Crystal, Symmetry, Method, Mean electron mass [electron masses]
SrCdAsI, "R-3m, #166", r2SCAN+D3(BJ), 0.16
Cs2ZnGeTe4, "I-42m, #121", GGA-PBEsol, 0.37